First-principles data

BiSb₃Te₆ (space group Cm, No. 8) by PET-OMAD-S+D3(BJ) (machine-learned potential) => cell volume per atom 30.1 Å^3/atom
Al5As3Sb2 (space group C2) by PBE => unit-cell edge length a 13.23 Å, unit-cell parameter b 5.931 Å, cell length c 9.363 Å, density ρ 3.848 g/cm^3, avg. NN distance rNN 2.530 Å, β (conventional cell) 134.9 degrees
beta-BaZn2As2 (space group I4/mmm), (101) surface, 7.8 Å film by PBEsol => surface energy 0.63 J/m²
3R-CaSi₂ (101̄1) surface (space group R3̄m, No. 166), 19.4 Å thick film by PBE => N(E) within ~0.2 eV of EF 0.341 states/eV per atom
CdCr2Se4 (space group I41/amd), P substituting for Se, 1 in 16 by RPBE => cell spin magnetic moment 23 μ_B, maximum local spin moment 3.172 μ_B
CdHgSSe (112̄0) surface (space group R3m, No. 160), 6.5 Å thick film by PBE => ionization potential (IP) 5.63 eV
chalcopyrite CuInSe2 (space group I-42d) by PBE => unit-cell edge length a 5.872 Å, cell length c 11.82 Å; vs measured: a = 5.785, c = 11.56 Å (chalcopyrite, 298 K)
MgHgSeTe (space group P3m1) by HSEsol => calculated VBM–CBM gap 0.62 eV
Ag₃SbSe₃ (space group R3c, No. 161), Ge incorporated on the Sb sublattice, 1 in every 4 substituted by MS2 (remark: doubtful: it includes the strain energy of another functional's geometry) => energy of substitution 0.30 eV
HfN₂Zr (110) surface (space group P4/mmm, No. 123), 4.6 Å thick film by MACE-MPA-0 (machine-learned potential) => surface energy 1.35 J/m²
zinc-blende GaN, P incorporated on the N sublattice, 1 in every 16 substituted by PBEsol (remark: doubtful) => energy of substitution 2.14 eV
BN (space group Fmm2, No. 42), nanosheet, 1-layer slab by PET-MAD-S 1.6 (machine-learned potential) (remark: doubtful: it includes the strain energy of another functional's geometry) => formation energy per atom -1.40 eV per atom
La2LuScO6 (space group P3m1) by PBEsol => density ρ 7.132 g/cm^3, avg. NN distance rNN 2.217 Å, unit-cell edge length a 3.707 Å, cell length c 11.62 Å, average bond length from Lu to its 4 closest atoms 2.149 Å, average bond length from Sc to its 4 closest atoms 2.116 Å
TiTa2Si6 (space group C222), (001) surface, 6.6 Å film by PBE => work function φ 3.98 eV
Al₂AsGaSb₂ (100) surface (space group Imm2, No. 44), 4.3 Å thick film by PBE+D3 => EA 3.44 eV
CuIr₃ (space group Pm3̄m, No. 221) by LDA => cell volume per atom 13.3 Å^3/atom
Ag₂BiLi₄Pb (112̄0) surface (space group R3m, No. 160), 4.7 Å thick film by PBEsol => avg. NN distance rNN 2.717 Å, film thickness measured between the outermost atomic centers 2.907 Å, shortest interatomic contact 2.675 Å
chalcopyrite CuGaSe₂ (110) surface, 5.9 Å thick film by PBE (remark: doubtful: it includes the strain energy of another functional's geometry) => surface energy 0.38 J/m²
NiAs-type TeZr (112̄0) surface (space group P6₃/mmc, No. 194), 3.7 Å thick film by PBE => N(E) within ~0.4 eV of EF 1.236 states/eV per atom
BaLaBiCl8 (space group C2) by PET-OMat-S (machine-learned potential) => formation energy per atom -2.08 eV per atom
Sn3S4Se2 (space group C2/m) by PBE0@PBE => calculated VBM–CBM gap 2.16 eV
Hf₂KLaO₆ (100) surface (space group I4̄2m, No. 121), 11.4 Å thick film by PBE => ionization potential (IP) 5.68 eV
GeSn (space group P3m1, No. 156), neutral Ge vacancy defect (site 3 of 4), Ge-rich case, periodic cell with 32 atoms by PBEsol (remark: doubtful: it includes the strain energy of another functional's geometry) => formation energy E_f 0.94 eV
GaIn₃Se₄, Sn incorporated on the In sublattice (site 3 of 3) in a sheet, Sn doping level: 16.7% by PBE => work function φ 4.22 eV
MnP-type NiSi (100) surface, 10.2 Å thick film by PBEsol => N(E) within ~0.2 eV of EF 0.413 states/eV per atom
NbO₈Ru₂Ti (space group Cmmm, No. 65), neutral O vacancy defect (next to 1 Nb, 1 Ru and 1 Ti), 24-atom supercell by r2SCAN => N(E) within ~0.4 eV of EF 0.329 states/eV per atom, spin polarisation near the Fermi level -70.66 %, cell spin magnetic moment 5.998 μ_B
Cl₂N₂NbSb (space group R3m, No. 160) by PBE+D3(BJ) => B0 45 GPa
dolomite-type B₂BaO₆Ti, Zr incorporated on the Ti sublattice, 1 in every 4 substituted by r2SCAN => unit-cell edge length a 5.078 Å, cell length c 16.55 Å, mean distance between the dopant and its 6 nearest neighbours 2.071 Å, ΔV/V (per-atom volumes) 2.227 %
CrKS₇Sb₂ (space group C2, No. 5) by PBEsol => density ρ 3.063 g/cm^3, avg. NN distance rNN 2.447 Å, unit-cell edge length a 9.386 Å, unit-cell parameter b 10.11 Å, cell length c 6.491 Å, β (conventional cell) 100.1 degrees
Hf2Zr2C3N (space group R-3m) by PBEsol => unit-cell edge length a 3.265 Å, cell length c 31.89 Å
beta-F₂Sn (001) surface, 16.5 Å thick film by PBEsol (remark: doubtful: the cells may differ in a second way, such as a distortion that only some of them made, so their differences needn't come from the stated change) => EA 2.34 eV
Au₃Sc (space group P6₃/mmc, No. 194) by LAK => N(E) within ~0.4 eV of EF 0.461 states/eV per atom